DFT results

rearranged, initially bare monoclinic HfO2(001) surface in which 0.9 O atoms per nm² have each been replaced by 2 Cl, periodic surface cell, 1.05 nm² in area by r²SCAN+rVV10 (remark: from a provisional projection) => average Cl–Hf ICOHP of added Cl bonded to 2 Hf -3.29 eV, average covalent bond order ICOBI between Cl and Hf for newly added Cl bonded to 2 Hf 0.47